Computed values

Formula	Space group	System	Method	Computed minimum direct band gap [eV]
BiKTe₂	R3m, rhombohedral	at 3 GPa	HSE06	2.099